r²SCAN+SOC predicts that CaSc2O4 in Fd-3m has a spin splitting ΔE_VB of 0.00 meV, a valence-band spin-splitting coefficient α of 0.00 eV Å, a conduction band spin-splitting energy of 0.00 meV and a spin-splitting parameter α of the conduction band of 0.00 eV Å.